Computed values

With r2SCAN+rVV10, we obtain for the (1 1 0) facet of F6Li2Pd in P42/mnm, no. 136 (remark: about 1.1 eV less on a face of like energy) a semilocal electron affinity of 7.06 eV and a semilocal ionisation energy of 9.56 eV.
Calculations on InO3Ta in C2/m, no. 12 with a calculation of effective masses (r2SCAN on HSE06's structure, without spin-orbit coupling) yield a holes' distance to the next band at their edge of 0.63 eV.
With HSE06, we obtain for CdMg7O16V8 in P-1, no. 2 a density of 4.99 g/cm³ and an energy above competing phases of 94 meV/atom.
Calculations on InMg2N4Sb in Pc, no. 7 with HSE06 yield a computed least direct gap of 2.34 eV.
With r2SCAN+rVV10, we obtain for S4TeZn5 in I-4m2, no. 119 a binding energy of a hydrogen-like donor of 32.7 meV, an orbital radius of a hydrogen-like donor of 24.2 Å and a static permittivity that screens a point charge of 9.0.
Calculations on CuPrSb2 in P4/nmm, no. 129 with r2SCAN+rVV10 yield a volume of 24 Å³/atom.
With r2SCAN, we obtain for a neutral nitrogen vacancy in N4Sc3Ta in Pm-3m, no. 221 (N-rich) a formation energy of 3.9 eV.
Calculations on Mg2ZrIn3 in Cmmm with r2SCAN yield a formation energy of -0.3 eV/atom.
Calculations on Li4O5U in I4/m, no. 87 with r2SCAN yield a formation energy of -2.7 eV/atom. In the lab, it shows a formation enthalpy of -2639.4 kJ/mol, or -2.7356 eV/atom (298.15 K, solution calorimetry).
With r2SCAN, we obtain for a neutral nitrogen vacancy in CHfNTi in R3m, no. 160 (N-rich) a formation energy of 3.1 eV.
Calculations on the (1 0 0) facet of Mg4Pd2Sr in P42/mnm, no. 136 with RPBE (remark: on (100), next to Pd and Sr) yield a barrier to splitting gaseous H2 in RPBE of 0.48 eV and a transition-state energy for splitting H2 in RPBE of 0.48 eV.
Calculations on the (110) surface of SrAg2Au4 in I4/mmm with the study of adsorption in HSE06 (starting from r2SCAN's structures) yield an adsorption energy of H by HSE06 of -0.06 eV, an adsorption energy of Cl by HSE06 of -1.33 eV and an adsorption energy of H less that of Cl by HSE06 of 1.27 eV.
With r2SCAN, we obtain for the (1 0 0) facet of BiK3Te3 in P213, no. 198 an ionization potential of 4.4 eV.
With r2SCAN+rVV10, we obtain for GeI8In2 in C2/m, no. 12 a magnetic moment of 0.0 μB/atom.
With r2SCAN, we obtain for Ag5Cd8 in I-43m, no. 217 a computed band gap of 0.0 eV. In the lab, Ag5Cd8 (I-43m) shows a band gap of 0 eV (metallic, no gap).
Calculations on the (1 0 1) facet of HfIrTi in Imma, no. 74 with r2SCAN yield a surface energy of 2.5 J/m2.